{"formula": "wurtzite Al0.75Sc0.25N with C on 4.17% of the anion sites and O on 4.17% of the anion sites", "case": "stress-free, one quasi-random Al36Sc12C2N44O2 cell, lowest unconstrained path found for polarization reversal in 48 formula units", "xc": "DFT (LDA)", "remark": "not checked against measurements", "switching barrier Eb [meV per formula unit]": 61.7}
{"formula": "clean GaN(10-10)", "case": "band of the skeletal bend at N bonded to two C, Ga and Hf (mixed with the skeletal bend at Ga bonded to four N; one mode per cell) at the reacting site after the step Hf(NMe2)4 → Hf(NMe2)3* + NMe2*, supercell cross-section 1.0 nm²", "xc": "r2SCAN+rVV10", "remark": "not checked against measurements; the product may have lower forms", "infrared intensity per cell for polarization perpendicular to the surface [km/mol]": 0.0}
{"formula": "rutile GeO2", "sg": "P42/mnm", "case": "Mo migration by the interstitial mechanism, path: the lowest for long-range travel along one line, charge +2", "xc": "hybrid DFT (HSE06)", "remark": "a rival form or path lies close; the supercell may bias an open shell's anisotropy; not checked against measurements", "dE_m/dε for in-plane biaxial strain, (001) plane (ε > 0 in tension) [meV/%]": -87, "minimum strain derivative of the migration barrier over orientations, uniaxial stress along [100] (tensile strain positive) [meV/%]": -66, "(∂Em/∂ε)_max over orientations, uniaxial stress along [100], tension positive [meV/%]": 18}
{"formula": "gaseous BMe2(NC4H8)", "case": "name: dimethyl(pyrrolidino)borane", "xc": "binary-encounter-Bethe (BEB) theory on Hartree-Fock orbitals with an ωB97M-V threshold", "remark": "this method missed its lab check", "peak electron-impact total ionization cross section (TICS) [Å²]": 19.6}